DFT results

compound	space group	experiment	theory	result
SrCuSi	P63/mmc	-	r2SCAN+rVV10	density 4.44 g/cm³; energy above competing phases 26 meV/atom; cohesive energy 4.01 eV/atom; states at Fermi level 0.65 per eV per atom
HoPtSn	P-62m	-	DFT-r2SCAN	density 12.42 g/cm³; energy above competing phases -154 meV/atom; states at Fermi level 0.28 per eV per atom
SrIr2Si2	I4/mmm	-	DFT-r2SCAN	density 9.84 g/cm³; energy above competing phases -124 meV/atom; cohesive energy 6.03 eV/atom; states at Fermi level 0.24 per eV per atom
LuPdPb	F-43m	-	r2SCAN+rVV10	density 11.43 g/cm³; energy above competing phases 27 meV/atom; cohesive energy 4.77 eV/atom; states at Fermi level 0.84 per eV per atom
NbICl	F-43m	-	DFT-r2SCAN	density 5.56 g/cm³; energy above competing phases 102 meV/atom; cohesive energy 3.96 eV/atom
YCuS2	Pnma	-	r2SCAN+rVV10	density 4.39 g/cm³; energy above competing phases 19 meV/atom; cohesive energy 5.27 eV/atom
CuZnS2	P3m1	-	DFT-r2SCAN	density 4.36 g/cm³; energy above competing phases 27 meV/atom; cohesive energy 3.43 eV/atom; states at Fermi level 0.45 per eV per atom
BSe	P63mc	-	r2SCAN+rVV10	density 4.57 g/cm³; cohesive energy 4.73 eV/atom
MnTh2N3	Immm	density 10.796 g/cm³ (from lattice constants)	DFT-r2SCAN	density 10.76 g/cm³; energy above competing phases -15 meV/atom; cohesive energy 6.48 eV/atom; states at Fermi level 0.25 per eV per atom
CaNbN2	R-3m	-	DFT-PBE	density 5.48 g/cm³; energy above competing phases 7 meV/atom; cohesive energy 6.03 eV/atom; states at Fermi level 0.42 per eV per atom
BaPb	Cmcm	-	DFT-PBE	density 6.73 g/cm³; cohesive energy 3.02 eV/atom; states at Fermi level 0.39 per eV per atom
BaScCu8	P6/mmm	-	DFT-r2SCAN	density 6.37 g/cm³; cohesive energy 3.73 eV/atom; states at Fermi level 0.389 per eV per atom
CaHfS3	Pnma	-	DFT-r2SCAN	density 4.78 g/cm³; energy above competing phases 30 meV/atom; cohesive energy 5.50 eV/atom
AcPdGe2	Immm	-	DFT-r2SCAN	density 8.90 g/cm³; energy above competing phases 66 meV/atom; cohesive energy 4.63 eV/atom; states at Fermi level 0.38 per eV per atom
LiGaGeO4	P4122	-	r2SCAN+rVV10	density 5.35 g/cm³; energy above competing phases 9 meV/atom
K2NiF4-type Ba2SnO4	-	Ba2SnO4 (I4/mmm): density 6.4 g/cm³ (nanostructure, experimental, nanocrystalline powder, hydrostatic in toluene)	r2SCAN+rVV10	density 6.68 g/cm³; energy above competing phases -28 meV/atom; cohesive energy 5.46 eV/atom